We ran r²SCAN on As3 K1 Sc4 Te2 (R-3m, #166) and found that its shear modulus is 38 GPa and its Young's modulus is 94 GPa.